With PET-MAD-S 1.6 (machine-learned potential), we obtain for the (001) surface plane of tantalum (Ta) [Im3̄m] (16.4 Å film) a surface energy γ of 2.80 J/m2. Experiment gives Ta (bcc, Im-3m) a mean surface energy of 2.8 J/m².

With vdW-DF-C09, we obtain for the (100) surface of VWN2 [Imm2] (7.0 Å film) (remark: doubtful: it includes the strain energy of another functional's geometry) a surface energy γ of 3.36 J/m2.

With MEAM (force field), we obtain for the (100) surface plane of Co-Fe compound CoFe [Cmmm] (8.3 Å film) a surface energy γ of 2.45 J/m2.

With PET-OMAD-S (machine-learned potential), we obtain for the (100) surface plane of AuTlSe₂ (gold thallium selenide) [I4̄m2] (3.7 Å film) (remark: doubtful: the cells may differ in a second way, such as a distortion that only some of them made, so their differences needn't come from the stated change) a surface energy γ of 0.25 J/m2.

Calculations on the Ga₂AlSbAs₂(112̄0) surface [P3m1] (8.3 Å film) with GGA-PBEsol yield a surface energy γ of 0.58 J/m2.

Calculations on the (0001) surface of NaMo3Se3 [P63/m] (4.5 Å film) with GGA-PBEsol yield a surface energy γ of 1.09 J/m2.

With PET-OMAD-S (machine-learned potential), we obtain for the tetragonal diplatinum silicide(101) surface (9.9 Å film) (remark: doubtful) a surface energy γ of 1.53 J/m2.

With r²SCAN, we obtain for the B1 zirconium nitride(001) surface (13.8 Å film) (remark: doubtful: it includes the strain energy of another functional's geometry) a surface energy γ of 1.55 J/m2.

With GGA-PBEsol, we obtain for the Ta₃Ge₄Si₂(001) surface [C222] (6.7 Å film) a surface energy γ of 2.04 J/m2.

With SevenNet-l3i5 (machine-learned potential), we obtain for the Mg₃Cd₃S₃Te₂Se(101̄0) surface [P31m] (6.5 Å film) a surface energy γ of 0.30 J/m2.

Calculations on the ferroelectric lithium tantalate(112̄0) surface [R3c] (5.1 Å film) with vdW-DF-C09 (remark: doubtful: it includes the strain energy of another functional's geometry) yield a surface energy γ of 1.44 J/m2.

Calculations on the theta-Al₂Cu(100) surface (12.0 Å film) with GGA-PBE (remark: doubtful: it includes the strain energy of another functional's geometry) yield a surface energy γ of 1.34 J/m2.

With SevenNet-l3i5 (machine-learned potential), we obtain for the (110) surface of rutile TiO2 [P42/mnm] (13.0 Å film) a surface energy γ of 0.35 J/m2. When TiO2 (rutile, P42/mnm) is measured, the mean surface energy is 2.2 J/m² (surface enthalpy).

With PW91, we obtain for the WSiC₂(112̄0) surface [P6₃mc] (7.7 Å film) (remark: doubtful: it includes the strain energy of another functional's geometry) a surface energy γ of 1.92 J/m2.

With PBEsol+D3(BJ), we obtain for the zincblende boron phosphide(110) surface [F4̄3m] (6.4 Å film) a surface energy γ of 2.64 J/m2.

With GGA-PBEsol, we obtain for the (100) surface plane of Ni-Ag-Cu compound NiAgCu₂ [I4̄m2] (5.5 Å film) a surface energy γ of 1.72 J/m2.